Simulation summary

With DFT-PBEsol, we obtain for ScYO3 in Pnma, orthorhombic a K0 of 176 GPa.
With PET-OMAD-S (machine-learned potential), we obtain for Zr8CN2 in C2/m, monoclinic a K0 of 128 GPa.